Calculated properties

crystal; symmetry; case; theory; remark; mean outward shift of the defect site's first shell of neighbours [Å]; largest shift of a host atom [Å]
Cu3CaO4; Pm-3n; neutral v_Ca, 32-atom cell; DFT (r2SCAN); -; 0.043; 0.060
NaLiTa2S4; P-3m1; neutral Li vacancy, 72-atom cell; DFT (r2SCAN); -; 0.000; 0.077
ordered AlP0.6As0.4; C2; neutral v_As, 30-atom cell; hybrid DFT (HSE06); -; -0.240; 0.409
NiCo2TiSi5; P3m1; neutral v_Si (site 5 of 5), 36-atom cell; DFT (r2SCAN); -; -0.076; 0.302
ordered Si0.5Ge0.375Sn0.125; Amm2; neutral v_Si (next to 2 Ge, 1 Si and 1 Sn), 32-atom cell; DFT (r2SCAN); -; -0.444; 1.973
Hf5S6Se2Te2; Cm; neutral v_S (site 3 of 6), 30-atom cell; r²SCAN+D3(BJ); -; 0.346; 0.376
W3MoN4; Pmn21; neutral Mo vacancy, 32-atom cell; DFT (r2SCAN); -; 0.026; 0.098
SnGe7Se7Te; Pmm2; neutral v_Se (site 1 of 5), 32-atom cell; DFT (r2SCAN); doubtful: the cell's symmetry or starting geometry may have kept it from a lower structure; -0.031; 0.171
Pd9VNb2; P4/mmm; neutral Va_Pd (site 1 of 4), 24-atom cell; DFT (r2SCAN); -; -0.016; 0.030
BaMgS2O8; R-3; neutral Mg vacancy, 48-atom cell; DFT (r2SCAN); -; 0.180; 0.217
Ga8PAs4Sb3; Cm; neutral As vacancy (site 4 of 4), 32-atom cell; DFT (r2SCAN); -; -0.114; 0.605
SnZn8Mg3; P3m1; neutral Zn_Mg (next to 3 Mg, 1 Sn and 12 Zn), 36-atom cell; DFT (r2SCAN); -; -0.019; 0.077
Zn4SSeTe2; Pmm2; neutral Se_S, 32-atom cell; hybrid DFT (HSE06); -; 0.093; 0.095
Mo2ZnMgN4; P-3m1; neutral v_N (next to 3 Mg and 3 Mo), 32-atom cell; DFT (r2SCAN); -; 0.026; 0.038
Ni3PtCo3Fe; R-3m; neutral v_Fe, 32-atom cell; DFT (PBEsol); -; -0.021; 0.026
InNaK2As2; C2/c; neutral K_In, 24-atom cell; DFT (r2SCAN); -; 0.311; 0.352